Simulation summary

HfTaS₂Se₂ [P3m1] / rev-vdW-DF2 / density of states within about 0.4 eV of the Fermi level 0.346 states/eV per atom
MnFe2Ni3 [P4/mmm] / WC / density of states within about 0.4 eV of the Fermi level 0.995 states/eV per atom / spin polarisation near the Fermi level 5.35 % / largest spin moment on one atom 2.593 μB